Computed values

crystal	system	method	remark	result
w-aluminum nitride	S_N, charge 0, spin 1/2, about Cs symmetry, nucleus: N with 4 Al at 1.88 to 1.89 Å, 1.89 Å from the atom with the most spin	r2SCAN on HSE06 geometries	in a test radical the isotropic part was over 25% off the all-electron value	isotropic ¹⁴N hyperfine coupling a 25.8 MHz; axial ¹⁴N hyperfine coupling b (A∥ = a + 2b) 1.26 MHz
alpha-gallium nitride	Be_Ga–V_N, charge +1, spin 1/2, about C3v symmetry, nucleus: N with 4 Ga at 1.91 to 1.97 Å, 1.91 Å from the atom with the most spin, mean of 3 alike	DD-PBE0 on HSE06 geometries	this charge is never the stable one	isotropic ¹⁴N hyperfine coupling a 7.24 MHz; axial ¹⁴N hyperfine coupling b (A∥ = a + 2b) 2.00 MHz; quadrupole coupling eQVzz/h of ¹⁴N 0.60 MHz; net spin on the atom (in its Voronoi cell) 0.039 electrons